We ran rev-vdW-DF2 on CH3CH2CH3 on Si-terminated tetragonal WSi2(112) and found that its change in zero-point energy upon adsorption is 0.01 eV, its Bader charge on the adsorbate (net) is -0.04 e, its work function change upon adsorption at one adsorbate per 1.24 nm² is -0.06 eV and its highest adsorbate normal-mode frequency (harmonic approximation) is 2994 cm-1.
When surface-bound SiH3I on silicon-terminated CoSi2(111) is calculated with rev-vdW-DF2, the change in zero-point energy upon adsorption is 0.02 eV, the Bader charge on the adsorbate (net) is 0.05 e, the work function change upon adsorption at one adsorbate per 1.12 nm² is -0.37 eV and the highest adsorbate normal-mode frequency (harmonic approximation) is 2194 cm-1.
We ran rev-vdW-DF2 on Ir(CH2CHCH2)(CO)3 adsorbed on Ir(111) (remark: a bond is so stretched that an adsorbate may be little more than its pieces; a ligand is bound by another atom than usual; some starts fell apart, so it may be short-lived) and found that its change in zero-point energy upon adsorption is 0.02 eV, its Bader charge on the adsorbate (net) is -0.39 e, its work function change upon adsorption at one adsorbate per 1.61 nm² is -0.48 eV and its highest adsorbate normal-mode frequency (harmonic approximation) is 3146 cm-1.
We ran rev-vdW-DF2 on CpH adsorbed on Si-terminated NbSi2(10-12) and found that its change in zero-point energy upon adsorption is 0.05 eV, its Bader charge on the adsorbate (net) is -1.22 e, its work function change upon adsorption at one adsorbate per 1.53 nm² is -0.56 eV and its highest adsorbate normal-mode frequency (harmonic approximation) is 3108 cm-1.